DFT results

Q: What does r2SCAN on HSE06 geometries give for Ca_Al in wurtzite aluminum nitride (space group #186) (charge +1, spin 1, about Cs symmetry, nucleus: N with 4 Al at 1.86 to 1.91 Å, 2.8 Å from the atom with the most spin, mean of 2 alike)?
A: The quadrupole coupling eQVzz/h of ¹⁴N is -0.12 MHz and the net spin on the atom (in its Voronoi cell) is 0.066 electrons.

Q: What does r2SCAN on HSE06 geometries give for the Be_B–H_i center in zinc-blende boron nitride (charge -1, spin 1/2, about C3v symmetry, nucleus: N with 3 B at 1.51 to 1.54 Å and 1 Be at 1.68 Å, 1.84 Å from the atom with the most spin, mean of 3 alike) (remark: this charge is never the stable one)?
A: The quadrupole coupling eQVzz/h of ¹⁴N is -1.92 MHz and the net spin on the atom (in its Voronoi cell) is 0.062 electrons.